Crystal	Space group	Method	Result
RhBiCl6	No. 5	r2SCAN+rVV10	heat of formation -1.04 eV/atom
Eu2AmMoO6	P-1	r2SCAN+U	net magnetic moment μ 2.10 Bohr magnetons per atom
Mg3Co2Ga3	Pnma	r2SCAN meta-GGA	Vzz(Co) 3.40 ×10²¹ V/m²; cobalt electric field gradient (EFG) asymmetry parameter 0.35; size of the Co NMR quadrupolar coupling CQ 34.5 MHz; max. NQR freq. (Co) 7.31 MHz
GaPtV	No. 11	r2SCAN meta-GGA	stiffness coefficient c11 196 GPa; stiffness coefficient c12 174 GPa; stiffness coefficient c13 105 GPa; stiffness coefficient c22 196 GPa; stiffness coefficient c23 130 GPa; stiffness coefficient c33 297 GPa